DFT results

MS2 gives ordered Al2Sn0.5Si0.5Te in I-4 (remark: doubtful: it includes the strain energy of another functional's geometry) an energy of mixing from Al2SiTe and Al2SnTe in the I-42d structure of 8.714 meV/atom.